With r2SCAN+U, we obtain for FeS2O6F2 (P-1) a volume of 14 Å³/atom.
Calculations on CuMg2O2Cl2 (I4/mmm, tetragonal) with DFT-r2SCAN yield a volume of 16 Å³/atom.